TM predicts that ruthenium replacing platinum (next to 6 Te) in mitrofanovite Pt3Te4 (substituted fraction x = 1/12) has a DOS near E_F (about ±0.4 eV) of 0.480 states/eV per atom.
SevenNet-0+D3(BJ) (machine-learned potential) predicts that chlorine replacing fluorine in Rb2PbZnF6 in Fm-3m, #225 (substituted fraction x = 1/24) has a substitutional energy of 1.85 eV.
PET-OMat-S (machine-learned potential) gives Cr12FeRu2 in I4/m, #87 a G_VRH of 107.5 GPa, a polycrystalline Young's modulus (Hill) of 276.8 GPa, an elastic stiffness constant C11 of 359.9 GPa, an elastic stiffness constant C12 of 157.6 GPa, an elastic stiffness constant C13 of 137.4 GPa and an elastic stiffness constant C33 of 368.4 GPa.
OFR2 predicts that HfSiC2 in Pmc21, #26 (remark: doubtful) has a CBM effective mass of 0.64 m_0.